1. SnAs (tin arsenide) (#107): r2SCAN+rVV10 optical dielectric constant (real part, 633 nm) 11, imaginary dielectric function ε_2(633 nm) 29
2. CoPd5P (#123): r²SCAN optical dielectric constant (real part, 633 nm) -2.8, imaginary dielectric function ε_2(633 nm) 24
3. Rh2SnSi (#59): r²SCAN optical dielectric constant (real part, 633 nm) -1.2, imaginary dielectric function ε_2(633 nm) 14
4. Zr2FeIr (#225): r²SCAN optical dielectric constant (real part, 633 nm) 3.7, imaginary dielectric function ε_2(633 nm) 18
5. BaSr2Zn2Si2 (#166): r2SCAN+rVV10 optical dielectric constant (real part, 633 nm) 6.8, imaginary dielectric function ε_2(633 nm) 13
6. W5Mo (#12): r²SCAN optical dielectric constant (real part, 633 nm) 6.5, imaginary dielectric function ε_2(633 nm) 27
7. MgIr6Si4 (P-6m2): r²SCAN optical dielectric constant (real part, 633 nm) 4.9, imaginary dielectric function ε_2(633 nm) 19
8. RhAuZn2 (#123): r²SCAN optical dielectric constant (real part, 633 nm) -11, imaginary dielectric function ε_2(633 nm) 16
9. HfPd2Al5 (#139): r²SCAN optical dielectric constant (real part, 633 nm) 5.1, imaginary dielectric function ε_2(633 nm) 28
10. La2Zn3Sn3 (#47): r²SCAN optical dielectric constant (real part, 633 nm) -13, imaginary dielectric function ε_2(633 nm) 22
11. La2Ge2Te (#166): r2SCAN+rVV10 optical dielectric constant (real part, 633 nm) -2.7, imaginary dielectric function ε_2(633 nm) 13
12. Y4Co3Ge8 (#25): r²SCAN optical dielectric constant (real part, 633 nm) 5.1, imaginary dielectric function ε_2(633 nm) 14